Calculated properties

Calculations on oxygen-vacancy–sulfur complex near the interface of an amorphous HfO2 film on amorphous InGaZn4O7 (0.2 Å into the amorphous HfO2 from interface 1) with HSE06 hybrid DFT (remark: one site in one model; the defect moves or rebonds away from this site; a lower structure may be missing; the passivant doesn't stay bonded at the defect; includes a wider rearrangement of the stack; an unsure charge correction; its depth differs with its charge; not checked against measurements) yield a binding energy (positive if bound) relative to a free S atom (Fermi level at the VBM of amorphous InGaZn4O7) of 10.15 eV and a binding energy (positive if bound) relative to a free S atom (Fermi level at mid-gap of amorphous InGaZn4O7) of 5.21 eV. With PBE0-D3(BJ) on r²SCAN+rVV10 geometries, we obtain for the reaction B-N + H2S → B-SH + H-N of one molecule with one B-N bond in threefold-coordinated (sp²) amorphous BN (at one 1.41 Å bond picked for a low transition state, with the attacked B bonded to 3 N, and the leaving N to 3 B at angles of 112° and 123° to the bond) (remark: the glass is a bond-switching model; the attacked bond doesn't fully break) a calculated gap of the cell at Γ (in the product) of 4.06 eV. With r2SCAN meta-GGA, we obtain for a Ga atom (neighbours O at 1.85, 1.87, 1.88 and 1.88 Å; nearest metal Ga at 2.98 Å; 5.17 Å from the defect) at an O vacancy with one H 2.8 Å away (charge 0; as H on metal; the missing O was bonded to 1 In and 2 Ga; the metals nearest to the vacant site are Ga at 2.1 Å, In at 2.2 Å, Ga at 2.6 Å, In at 2.8 Å and Ga at 3.2 Å) in amorphous In-Ga oxide (In:Ga = 1:5) (remark: not checked against measurements; a learned potential made the glass; this method's Ga and In couplings were 30 to 70% too small in two measured radicals; the isotropic part lacks core polarization; this form is never the stable one in HSE06) an isotropic ⁶⁹Ga hyperfine coupling of 63.8 MHz, a principal ⁶⁹Ga hyperfine value (smallest in size) of 62.0 MHz, a principal ⁶⁹Ga hyperfine value (middle in size) of 62.4 MHz and a principal ⁶⁹Ga hyperfine value (largest in size) of 67.0 MHz. With ωB97M-V//r²SCAN+rVV10, we obtain for the etch step HCl(g) → Cl (on 1 Hf) + H (on 1 O), with the surface's H-O formed, and O-H parted (HCl splitting its H-Cl bond, starting over Hf and O) on (-111) surface of hydroxylated monoclinic HfO2, 2.3 bridging and 2.3 terminal OH/nm² (1.31 nm² cell) (remark: not checked against measurements) an adsorption energy before reaction (negative if bound) of -0.59 eV and a reaction energy (from the separated reactants to the product) of -1.65 eV. With r2SCAN meta-GGA, we obtain for an In atom (bonded to 5 O and 1 H; to 5 O without the defect; 1.95 Å from the defect) at interstitial H (charge -1; as H on metal; nearest metals Ga at 1.9 Å, In at 1.9 Å, Ga at 3.0 Å, Ga at 3.2 Å and Ga at 3.3 Å) in amorphous In-Ga-Zn oxide (In:Ga:Zn = 2:3:1) (remark: such values missed their lab check, which had only other elements; a learned potential made the glass; usually not the lowest form at this charge) a quadrupole coupling C_Q of ¹¹⁵In of 212 MHz and a field-gradient asymmetry η of 0.75. Calculations on wurtzite Zn0.67Mg0.33O with Si on 2.08% of the cation sites and compensating vacancies on 2.08% of the cation sites (stress-free, one quasi-random Zn30Mg16SiO48 cell) with DFT-LDA (remark: not checked against measurements) yield a longitudinal sound speed along c at open circuit of 6.72 km/s. With r²SCAN+rVV10, we obtain for 1.6 O per nm² adsorbed on Ge(100)-(2×1) with both atoms of every dimer singly capped by H (1.28 nm² cell) (remark: a rebuilt layer, which a real surface needn't reach) a mean Bader charge (added O bonded to 2 Ge) of -1.27 e and a mean O-Ge bond length (added O bonded to 2 Ge) of 1.794 Å. With G0W0@ωB97X-D3(BJ)//ωB97X-D3(BJ), we obtain for gaseous IrCl(OH) (name: chloro(hydroxo)iridium) (remark: not checked against measurements) a binding energy of occupied level 7 (counted from the highest, with levels of like energy grouped) of 11.8 eV, a binding energy of occupied level 8 (counted from the highest, with levels of like energy grouped) of 12.4 eV, a binding energy of occupied level 9 (counted from the highest, with levels of like energy grouped) of 12.6 eV, a binding energy of occupied level 10 (counted from the highest, with levels of like energy grouped) of 12.7 eV, a binding energy of occupied level 11 (counted from the highest, with levels of like energy grouped) of 12.8 eV and a binding energy of occupied level 12 (counted from the highest, with levels of like energy grouped) of 13.8 eV.